The reaction Si-O + HF → Si-F + H-O of one molecule with one Si-O bond in a-Zn2SiO4 (at one 1.64 Å bond picked for a low transition state, with the attacked Si bonded to 4 O, and the leaving O to 1 Si and 2 Zn at angles of 108° and 125° to the bond) was studied in r2SCAN+rVV10 (remark: barely checked against measurements; a learned potential made the glass; other bonds change too; probably about 0.2 eV too low, to judge by coupled cluster on molecules; the search is unsure in glasses with a metal; the molecule is no longer intact at the start; a higher saddle may lie on the way), where its activation barrier (from the molecule's lowest state beside the bond) equals 0.59 eV.
Within r2SCAN+rVV10, the removal of one surface atom as WH(g) on H/W(110) with 28.3 H atoms nm⁻² adsorbed on the originally clean surface (0.85 nm² cell) (remark: not checked against measurements; an upper bound) is found to have a removal energy (at the easiest site found, with any ligands taken from the surface) of 8.10 eV.
Magnesium on the silicon site in β-Si3N4 (charge -2) was studied in r²SCAN, where its on-site force constant of Mg (softest direction) equals 15.9 eV/Å², its on-site force constant of Mg (intermediate direction) equals 18.3 eV/Å² and its on-site force constant of Mg (stiffest direction) equals 21.5 eV/Å².
Within r2SCAN+rVV10, the reaction O-Hf(OMe)3* → O-HfH(OMe)2* + H2C=O (β-hydride elimination; following O-H* + Hf(OMe)4 → O-Hf(OMe)3* + MeOH; the grafted Hf is bonded to one O and one OH of the surface) on α-cristobalite SiO2(101) with 4.9 single silanols per nm² (1.63 nm² cell) (remark: the saddle may be that of another motion) is found to have a Hf-H distance at the transition state (a bond that the reaction forms) of 1.88 Å, a C-H distance at the transition state (a bond that the reaction breaks) of 2.50 Å, a Hf-O distance at the transition state (a bond that the reaction breaks) of 2.38 Å and a lower bound on the transition state's imaginary frequency of 206 cm-1.
Within r2SCAN+rVV10//rev-vdW-DF2, CH3N(CH2)CH3 adsorbed on Al/Rh-terminated RhAl(110) (remark: the same calculation in rev-vdW-DF2 missed its lab check) is found to have a formation energy (against CH4(g), NH3(g) and H2(g)) of 2.33 eV.
Within r2SCAN with semicore states, an O atom (bonded to 2 In, 1 Ga and 1 Zn at 1.86 to 2.49 Å) in InGaZnO4 in a low-density amorphous state at 5.53 g/cm³ (defect-free, quenched sample 1) (remark: such values missed their lab check; a learned potential made the glass) is found to have a quadrupole coupling C_Q of ¹⁷O of 3.67 MHz.
Within r2SCAN-D4//ωB97X-D3(BJ), dissociative ionization of gas-phase TiF(OH) by electron impact to give Ti(OH)⁺ + F + 2e⁻ (remark: not checked against measurements; an electronic state is unsure) is found to have a thermochemical threshold energy at 0 K of 13.03 eV.
Within r2SCAN+rVV10, Pt_3 adsorbed on O-for-N substituted TiN(111) (the next N layer fully replaced by O) (remark: an idealized termination; this method missed its lab check; reactions weren't searched for, so a lower one may exist) is found to have an energy of a form that breaks surface bonds, relative to the lowest intact form of -1.16 eV.
chlorine atom replacing sulfur in a free-standing 1T-PtS2 monolayer was studied in r2SCAN+rVV10 (remark: a lower bound, as the guest's own compounds aren't counted; not checked against measurements), where its formation energy when neutral (Pt-rich, with Cl from Cl2 gas) equals -0.13 eV and its formation energy when neutral (S-rich, with Cl from Cl2 gas) equals 0.42 eV.
Within DD-PBE0 on HSE06 geometries, Pt on Si's site next to interstitial C in diamond cubic Si (space group Fd-3m) (charge -1, spin 1/2, about Cs symmetry, nucleus: Si with 4 Si at 2.33 to 2.37 Å, 3.29 Å from the atom with the most spin, mean of 2 alike) is found to have a net spin on the atom (in its Voronoi cell) of 0.041 electrons.
a single copper solute atom on a substitutional site 0.7 Å below the (10-10) surface of ruthenium was studied in RPBE on rescaled rev-vdW-DF2 geometries (remark: the same calculation in rev-vdW-DF2 missed its lab check on pure metals), where its substitution energy (Cu taken from solid Cu, Ru returned to solid Ru) equals 0.22 eV and its segregation energy (from the like site 4.6 Å deep, negative if this site is favored) equals -0.58 eV.
Within ωB97X-D3(BJ), the reactant complex of the gas-phase oxidative addition Rh(acac)(CO) + SiH2Cl2 → RhH(SiHCl2)(acac)(CO) (singlet; acac: acetylacetonate) is found to have a Si-H distance (bond that the reaction breaks) of 1.47 Å, a Si-H Mayer bond order (bond that the reaction breaks) of 0.95, a Rh-Si distance (bond that the reaction forms) of 3.37 Å, a Rh-Si Mayer bond order (bond that the reaction forms) of 0.00, a Rh-H distance (bond that the reaction forms) of 3.83 Å and a Rh-H Mayer bond order (bond that the reaction forms) of 0.00.
The reaction [C6H5N]H* + HfCp(NMe2)3 → [C6H5N]Hf(C5H5)(NMe2)2* + HNMe2 (HfCp(NMe2)3 = (cyclopentadienyl)tris(dimethylamido)hafnium) at a full inhibitor layer of aniline (bound by aniline + OH* → C6H6N* + H2O; 4.2 per nm²), less one molecule per cell, on amorphous HfO2 with 6.7×10¹⁴ OH/cm² (1.19 nm² cell) was studied in optB88-vdW//r2SCAN+rVV10 (remark: not checked against measurements; one patch of a glass that a learned potential made), where its reaction energy (from the separated reactants to the adsorbed products) equals 0.42 eV.
Within PBEsol on r2SCAN+rVV10 geometries, a rutile cell of 16 TiO2 formula units with 2 Ti replaced with Al and 1 O atom removed (lowest arrangement found, (101) film strained 50% of the way to the lattice of MoO2, space group P1, the ideal rutile cell's axes) (remark: this method missed its lab check; the rutile cell can't hold a distortion that may lower it; for one orientation of the dopants) is found to have an optical permittivity along a of 5.93, an optical permittivity along b of 6.07 and an optical permittivity along c of 7.52.
Within HSE06-D3(BJ)//r2SCAN+rVV10 with a ωB97M-V cluster correction, the reaction SiH2Cl2(g) → SiH2Cl* + Cl* (dissociative adsorption) at the two atoms of one dimer (bare Si and bare Si) on H-terminated Si0.75Ge0.25(001)-(2×1) apart from the reaction site (2.41 nm² cell) (remark: r2SCAN+rVV10 missed its lab check on barriers; one random arrangement of the alloy) is found to have an activation barrier (from the adsorbed state) of 0.10 eV, a transition-state energy (relative to the separated reactants) of -0.42 eV, a reverse barrier of 2.07 eV and an overall barrier (largest rise from any state to a later one) of 0.10 eV.
A tin-site vacancy complexed with the hydrogen interstitial in rutile SnO2 (space group P42/mnm) (charge -2, spin 1/2, about C1 symmetry, nucleus: Sn with 6 O at 2.06 to 2.08 Å, 3.58 Å from the atom with the most spin) was studied in r2SCAN on HSE06 geometries, where its net spin on the atom (in its Voronoi cell) equals -0.001 electrons.